Simulation summary

Within r2SCAN+rVV10, a free-standing (101) slab of tetragonal (P42/nmc) HfO2 with 6 cation layers (indexed on a 3.6 × 3.6 × 5.2 Å cell, bare, doped with 1 Si for Hf per 45 Å² cell, dopants in the outermost cation layer) (remark: not checked against measurements; the doped film is only metastable) is found to have an avg. effective CN of Si of 4.0, an average Si bond length of 1.644 angstrom, an average Bader charge of Si of 3.19 e and a mean bond-vector change far from the dopant atoms of 0.03 angstrom.

a free-standing (101) slab of tetragonal (P42/nmc) Hf0.5Zr0.5O2 with 6 cation layers (indexed on a 3.6 × 3.6 × 5.2 Å cell, Hf and Zr in alternate planes, bare, doped with 1 Si for Hf per 45 Å² cell, dopants in the outermost cation layer) was studied in r2SCAN+rVV10 (remark: not checked against measurements; the doped film is only metastable), where its avg. effective CN of Si equals 3.9, its average Si bond length equals 1.639 angstrom, its average Bader charge of Si equals 3.19 e and its mean bond-vector change far from the dopant atoms equals 0.01 angstrom.